First-principles data

CoNbSi (No. 62) / DFT (r2SCAN) / density 7.55 g/cm3 / formation energy ΔE_cp relative to the most competing phases -91 meV per atom / cohesive energy E_c 5.97 eV per atom / DOS at the Fermi level 0.25 per eV per atom
Al4InCuS8 (No. 160), (01-12) face / DFT (r2SCAN) (remark: may be polar) / surface energy σ 0.4 J m⁻²
Cu2SnTe2S (Imm2) / r2SCAN, from the Fermi surface / average plasma frequency ω_p 1.51 eV
Y2O2Se (No. 139), (103) face / r2SCAN+rVV10 / surface energy σ 1.0 J m⁻²
VDyO3 (No. 62) / r2SCAN+U / bulk elastic modulus 202 GPa
CuAl5S8 (F-43m) / hybrid DFT (HSE06) / computed band-gap energy 2.5 eV
V2Ca2O7 (No. 2) / DFT (r2SCAN) / electron density-of-states effective mass 25.62 m_e / hole DOS mass 6.18 m_e / minimum energy separation to the next conduction band for states near the CBM 0.05 eV / lightest principal electron mass 49.25 m_e / energy separation between the CBM and the opposite-spin conduction band edge 0.00 eV / energy of the next band above the CBM at the same k-point, relative to the CBM 0.14 eV
ordered Mg0.5Hg0.5Se (No. 31) / DD-RSH-CAM with spin-orbit coupling / computed minimum direct energy gap less the fundamental gap with the dielectric-dependent range-separated hybrid DD-RSH-CAM 0.00 eV